compound & system & theory & remark & quadrupole coupling C_Q of ¹⁷O [MHz] & field-gradient asymmetry η \\
\hline
amorphous form of InGaZnO$_{4}$ & O atom (bonded to 1 In, 1 Ga and 2 Zn; 3.46 Å from the defect) at an O vacancy (charge 0; the missing O was bonded to 2 In, 1 Ga and 1 Zn; nearest metals Ga at 1.4 Å, In at 2.0 Å, Zn at 2.5 Å, In at 2.7 Å and Zn at 3.2 Å) & r²SCAN & such values missed their lab check; a learned potential made the glass & 3.10 & 0.89 \\